DFT results

| Crystal | Case | Theory | Remark | Average length of the bonds to tantalum [Å] | Length of the shortest bond to any tantalum atom [Å] | ECN of Ta | Δr<sub>max</sub>(Ta) from the ideal site [Å] | Δr<sub>max</sub>(O) from the ideal site [Å] |
|---|---|---|---|---|---|---|---|---|
| CaTiO<sub>3</sub>-based perovskite alloy with 1 Na on the Ca sublattice and 1 Ta on the Ti sublattice per 8 formula units | one special quasirandom structure, stress-free, space group P1 | r2SCAN+rVV10 | not checked against measurements | 1.972 | 1.950 | 6 | 0.05 | 0.50 |
| perovskite CaTiO3 with 2 Na for Ca and 2 Ta for Ti in 8 formula units | one quasi-random cell, stress-free, space group P1 | r2SCAN+rVV10 | not checked against measurements | 1.974 | 1.925 | 6 | 0.06 | 0.54 |